Calculated properties

compound & space group & case & functional & remark & result \\
\hline
PtHfS$_2$Te$_2$ & - & isolated sheet & DFT-PBE & - & lattice constant a 3.791 Å; lattice constant b 6.336 Å; mean distance to the nearest neighbour 2.548 Å; height between the outermost atoms 3.304 Å; mean distance from S to its 3 nearest neighbours 2.514 Å \\
wurtzite InN & P63mc & neutral Cu interstitial, under -1.5% of biaxial strain in the (0001) plane, 36-atom cell & DFT-PBEsol & - & largest shift of a host atom 0.175 Å \\
HfNiSi & F-43m & - & DFT-HSE06 & - & theoretical smallest direct gap 1.593 eV \\
Ti & Fm-3m & neutral B interstitial, 27-atom cell & DFT-PBEsol & - & largest shift of a host atom 0.129 Å \\
Sb$_4$Se$_3$Te$_3$ & - & isolated sheet & DFT (LDA) & doubtful & electron affinity 4.69 eV \\
(001)-oriented trirutile zinc antimonate surface & - & 18.7 Å film & SevenNet-0 (machine-learned potential) & - & surface energy 1.73 J/m² \\
rhombohedral potassium zinc phosphide (K$_4$ZnP$_2$) & R$\bar{3}$m & (11$\bar{2}$0)-oriented surface, 5.6 Å film & DFT-PBEsol & - & mean distance to the nearest neighbour 2.721 Å; distance between the film's outermost nuclei 3.429 Å; shortest distance between two atoms 2.190 Å \\
tetragonal Pt$_2$NiCu$_9$ intermetallic & P4/mmm & Au on the Cu site ($\mathrm{Au_{Cu}}$) (site 4 of 4), 5.56% Au & DFT (LDA) & doubtful & density of states within about 0.4 eV of the Fermi level 0.442 states/eV per atom \\